DFT-PBEsol predicts that Mg5VO6 (C2/m) has a conduction-band effective mass of 0.35 m_0. DFT (LDA) gives a (001) film of BaMgS2 (about 9 Å thick (on the ordered crystal's own axes), with Ca for the outermost Ba) a calculated band gap of 2.01 eV. DFT-PBEsol predicts that Ir2Rh(101) surface (No. 139) (thickness t = 10.5 Å) has a surface energy per unit area of 3.03 J/m^2. rev-vdW-DF2 gives ordered TiI2.5Br0.5 (No. 38) a formation energy from the elements of -1.21 eV per atom. DFT-HSE06 gives MgTiZn2(110) surface (No. 225) (thickness t = 8.9 Å) (remark: doubtful) a density of electronic states g(E) within roughly 0.2 eV on either side of the Fermi level of 0.415 states/eV per atom. r²SCAN+SOC predicts that a neutral zirconium interstitial (Zr_i) in ordered Hf0.5Zr0.5C (No. 164) (36-atom supercell, elemental reference states) (remark: doubtful: it includes the strain energy of another functional's geometry) has an E_f of 9.20 eV. r²SCAN+rVV10 gives a freestanding sheet of CdI2 a calculated maximum bandgap in the neighbourhood of the Fermi energy of 2.913 eV and a calculated energy of the lowest unoccupied state relative to the highest occupied state of 2.913 eV. DFT-r2SCAN gives Mg2Pd2In3(100) surface (No. 12) (thickness t = 4.6 Å) a calculated band gap of 0.00 eV. N12 predicts that a phosphorus-for-oxygen substitution (PO) (site 2 of 4) in MgZrTa2O8 (No. 3) (1 out of 16) has a net spin magnetisation per cell of 1 Bohr magnetons and a maximum local spin moment of 0.278 Bohr magnetons. SOGGA predicts that Na2TlPS4 (No. 121) (remark: doubtful) has a conduction-band effective mass of 1.28 m_0. DFT-HSE06 predicts that AgAlTe2 (No. 122) has a cell length a of 6.384 Å and a c-axis lattice parameter of 12.10 Å. As measured, AgAlTe2 (I-42d) has a = 6.309, c = 11.85 Å (chalcopyrite, 298 K). WC predicts that Cs4TeHI(100) surface (No. 107) (thickness t = 5.6 Å) (remark: doubtful: it includes the strain energy of another functional's geometry) has a surface energy per unit area of 0.15 J/m^2. optB88-vdW predicts that MnRh5In4(110) surface (No. 123) (thickness t = 6.7 Å) has a calculated band gap of 0.00 eV. DFT-PBEsol predicts that IrCo2Al4(0001) surface (No. 166) (thickness t = 6.5 Å) has a calculated band gap of 0.00 eV. DFT-r2SCAN predicts that LiTl (No. 221) has a density of electronic states g(E) within roughly 0.2 eV on either side of the Fermi level of 0.326 states/eV per atom and an average v_F of 13.75 10⁵ m/s. DFT-HSE06 predicts that a cadmium-for-aluminum substitution (CdAl) (next to 10 Al and 3 Co) in Co2Al5 (No. 194) (1 out of 20) has a density of electronic states g(E) within roughly 0.4 eV on either side of the Fermi level of 0.224 states/eV per atom.